crystal & symmetry & system & theory & remark & result \\
\hline
Co3Cr4(PO4)6 & P-1 & - & r²SCAN+U & - & specific heat at constant volume at 298 K 0.622 J/g·K \\
SrCaGa2N2 & P4mm & at 300 K & r²SCAN & - & wavenumber below which vibrational modes carry 50% of the heat current 76 1/cm; wavenumber below which vibrational modes carry 90% of the heat current 329 1/cm \\
Cs2UO4 & I4/mmm & electrons & r²SCAN with spin–orbit coupling & The undoped crystal's own electrons and holes change the coefficient by 10 μV/K or more up to 10¹⁸ per cm³ at 900 K, and the second set's often at heavier doping and lower temperature too. Those values hang on the gap, and on giving electrons and holes the same relaxation time. r2SCAN usually makes a gap too narrow. HSE06 gives these bands a gap of 3.00 eV; The electrons are so heavy that they may hop rather than move in bands, which the calculation assumes & Seebeck coefficient S at T = 300 K and doping concentration 1e+18 cm⁻³ -729 μV/K; Seebeck coefficient S at T = 300 K and doping concentration 1e+19 cm⁻³ -531 μV/K; Seebeck coefficient S at T = 300 K and doping concentration 1e+20 cm⁻³ -334 μV/K; Seebeck coefficient S at T = 300 K and doping concentration 1e+21 cm⁻³ -151 μV/K \\
Be2GeSiAs4 & I-4 & - & HSE06 with spin–orbit coupling & - & undoped conductivity σ divided by scattering time τ at 600 K 4.2e-05 ×10¹⁸ per Ω m s; undoped conductivity σ divided by scattering time τ at 900 K 0.0036 ×10¹⁸ per Ω m s \\
Ba3In2O6 & I4/mmm & O 1s core level & HSE & - & E_B referred to the valence-band maximum (VBM) 526.47 eV \\
chenite (Pb4Cu(SO4)2(OH)6) & - & - & r²SCAN and HSE06 & - & static ε_r 15.7 \\
V6O11 & P-1 & - & r²SCAN+U and HSE06 & - & static ε_r 25.5 \\
BaRh(PO4)2 & C2/m & 600 K & r²SCAN & - & median group velocity of heat-carrying phonons along the direction of highest thermal conductivity 1.9 km/s; median heat-carrier lifetime in the most thermally conductive direction 0.48 ps \\